Computed values

## polar orthorhombic (Pca21) HfO2 with Si on 6.25% of the cation sites, (001) film at -2% biaxial strain, one quasi-random Hf30Si2O64 cell, single domain, axis 1 the long one and 3 along the polarization as counted from fluorite
DFT-r2SCAN results
remark: not checked against measurements
elastic constant C44: 93 GPa
elastic constant C55: 75 GPa
elastic constant C66: 128 GPa

## β-Si3N4(0001) with a mixed termination of 6.0 OH nm⁻² and 6.0 NH nm⁻², etch step (*N)2(*NH)Si(OH) + HCl(g) → (*N)2(*NH)SiCl + H2O(g) (HCl replacing OH), 1.50 nm² cell
RPBE//r2SCAN+rVV10 results
remark: r2SCAN+rVV10 missed its lab check on barriers; a lower path may exist; the surface is metastable, as it has a lower form
activation barrier (from the adsorbed state): 2.03 eV
transition-state energy (relative to the separated reactants): 2.00 eV
reverse barrier (from the adsorbed products): 1.71 eV

## dissociation of adsorbed AlH(CH3)2 into adsorbed Al(CH3)2 and H on CO-precovered Al/Ni-terminated NiAl(110) (8.5 CO/nm²), 0.94 nm² cell
optB88-vdW//rev-vdW-DF2 results
remark: the same calculation in rev-vdW-DF2 missed its lab check on clean surfaces' barriers; any barrier to entering the layer is left out
energy of the transition state relative to the gas-phase reactant: -0.75 eV

## the gas-phase reaction NbCl4(OEt) → NbCl4 + OEt
a collision-limit estimate on ωB97M(2)//PBE0-D3(BJ) results
remark: not checked against measurements
log10 of an upper bound on the high-pressure rate constant in s⁻¹ (200 °C): -17.1
log10 of an upper bound on the high-pressure rate constant in s⁻¹ (300 °C): -10.6
log10 of an upper bound on the high-pressure rate constant in s⁻¹ (400 °C): -6.1